Computed values

When an ordered monolayer of the carboxylic acid C11H5F17O2 (R-COOH → RCOO* + ½ H2, R = 1H,1H,2H,2H-perfluorodecyl) on clean platinum (111) surface (Γ = 3 molecules nm⁻², 1/cell) is calculated with r²SCAN+rVV10 on rev-vdW-DF2 geometries (remark: this kind of calculation missed its lab check; such changes were mostly too negative), the work function change upon coating is -0.04 eV.
When an ordered monolayer of the phosphonic acid C2H7O3P (R-PO(OH)2 → RPO3H* + ½ H2, R = ethyl) on clean rhodium (111) surface (Γ = 4.02 molecules nm⁻², 1/cell) is calculated with r²SCAN+rVV10 on rev-vdW-DF2 geometries (remark: this kind of calculation missed its lab check; such changes were mostly too negative), the work function change upon coating is -1.53 eV.
We ran rev-vdW-DF2 on an ordered monolayer of the carboxylic acid C12H24O2 (R-COOH → RCOO* + H*, R = undecyl, H* on a surface anion) on bare monoclinic ZrO2(-111) (4.51 molecules per nm², 2 per cell) (remark: this kind of calculation missed its lab check; such changes were mostly too negative) and found that its surface-dipole contribution to the work function change on coating (vacuum-level step, no band bending) is -1.25 eV.
We ran BEEF-vdW on rev-vdW-DF2 geometries on an ordered monolayer of the carboxylic acid C13H23F3O2 (R-COOH → RCOO* + H*, R = 12,12,12-trifluorododecyl, H* on a surface anion) on unpassivated (110) face of rutile-structured SnO2 (Γ = 3.11 molecules nm⁻², 2/cell) (remark: this kind of calculation missed its lab check; sensitive to the slab's thickness; such changes were mostly too negative) and found that its surface-dipole contribution to the work function change on coating (vacuum-level step, no band bending) is -0.90 eV.
When an ordered monolayer of the carboxylic acid C8H8O2 (R-COOH → RCOO* + ½ H2, R = benzyl) on clean copper (111) surface (Γ = 5.21 molecules nm⁻², 2/cell) is calculated with rev-vdW-DF2 (remark: this kind of calculation missed its lab check; such changes were mostly too negative), the work function change upon coating is -0.82 eV.
We ran rev-vdW-DF2 on an ordered monolayer of the thiol C7H8S (R-SH → RS* + ½ H2, R = benzyl) on clean silver (111) surface (Γ = 3.47 molecules nm⁻², 1/cell) (remark: this kind of calculation missed its lab check; without the metal adatoms that real thiolates bind; such changes were mostly too negative) and found that its work function change upon coating is -0.89 eV.
When an ordered monolayer of the carboxylic acid C13H26O2 (R-COOH → RCOO* + ½ H2, R = dodecyl) on clean niobium (110) surface (Γ = 3.72 molecules nm⁻², 2/cell) is calculated with r²SCAN+rVV10 on rev-vdW-DF2 geometries (remark: this kind of calculation missed its lab check; such changes were mostly too negative; a carboxylate has bent over, and binds through its carbon too), the work function change upon coating is -1.17 eV.
When an ordered monolayer of the thiol C11H24OS (R-SH → RS* + ½ H2, R = 11-hydroxyundecyl) on bare Ir(111) (5.24 molecules per nm², 1 per cell) is calculated with rev-vdW-DF2 (remark: this kind of calculation missed its lab check; such changes were mostly too negative), the work function change upon coating is -2.11 eV.
When an ordered monolayer of the carboxylic acid C5H10O2 (R-COOH → RCOO* + H*, R = butyl, H* on a surface anion) on bare (10-10)-oriented AlN surface (Γ = 4.32 molecules nm⁻², 2/cell) is calculated with optB88-vdW on rev-vdW-DF2 geometries (remark: this kind of calculation missed its lab check; such changes were mostly too negative), the surface-dipole contribution to the work function change on coating (vacuum-level step, no band bending) is -0.81 eV.
We ran rev-vdW-DF2 on an ordered monolayer of the carboxylic acid C11H5F17O2 (R-COOH → RCOO* + ½ H2, R = 1H,1H,2H,2H-perfluorodecyl) on clean nickel (111) surface (Γ = 2.75 molecules nm⁻², 1/cell) (remark: this kind of calculation missed its lab check; such changes were mostly too negative) and found that its work function change upon coating is 0.34 eV.
When an ordered monolayer of the silanetriol C12H12O3Si (O-H* + R-Si(OH)3 → O-Si(OH)2R* + H2O, R = biphenyl-4-yl) on 4H-SiC(0001) with one OH on every top-layer Si atom (Γ = 3.49 molecules nm⁻², 2/cell) is calculated with BEEF-vdW on rev-vdW-DF2 geometries (remark: this kind of calculation missed its lab check; on the hexagonally stacked one of this polytype's two terraces; such changes were mostly too negative; the silanes aren't cross-linked; the uncoated slab has two close forms, which differ in work function), the surface-dipole contribution to the work function change on coating (vacuum-level step, no band bending) is -0.65 eV.
When an ordered monolayer of the phosphonic acid C12H27O3P (R-PO(OH)2 → RPO3H* + ½ H2, R = dodecyl) on bare WC(0001), ending in W (3.42 molecules per nm², 1 per cell) is calculated with rev-vdW-DF2 (remark: this kind of calculation missed its lab check; such changes were mostly too negative), the work function change upon coating is -2.52 eV.
When an ordered monolayer of the sulfonic acid C10H5F17O3S (R-SO3H → RSO3* + ½ H2, R = 1H,1H,2H,2H-perfluorodecyl) on clean aluminum (111) surface (Γ = 2.9 molecules nm⁻², 1/cell) is calculated with BEEF-vdW on rev-vdW-DF2 geometries (remark: this kind of calculation missed its lab check; such changes were mostly too negative; a thicker slab binds a little more weakly), the work function change upon coating is 0.17 eV.
When an ordered monolayer of the thiol C2H6S (R-SH → RS* + H*, R = ethyl, H* on a surface anion) on unpassivated (110) face of rutile-structured TiO2 (Γ = 3.49 molecules nm⁻², 2/cell) is calculated with optB88-vdW on rev-vdW-DF2 geometries (remark: this kind of calculation missed its lab check; sensitive to the slab's thickness; such changes were mostly too negative; protons moved, so the layer isn't quite the equation's product), the surface-dipole contribution to the work function change on coating (vacuum-level step, no band bending) is -1.29 eV.
We ran rev-vdW-DF2 on an ordered monolayer of the thiol C12H26S (R-SH → RS* + ½ H2, R = dodecyl) on bare CoSi2(111), ending in a Si-Co-Si trilayer (Γ = 5.47 molecules nm⁻², 2/cell) (remark: this kind of calculation missed its lab check; such changes were mostly too negative) and found that its work function change upon coating is -2.38 eV.
When an ordered monolayer of the thiol C10H5F17S (R-SH → RS* + ½ H2, R = 1H,1H,2H,2H-perfluorodecyl) on bare (100)-oriented TiC surface (Γ = 2.68 molecules nm⁻², 1/cell) is calculated with rev-vdW-DF2 (remark: this kind of calculation missed its lab check; such changes were mostly too negative), the work function change upon coating is -0.15 eV.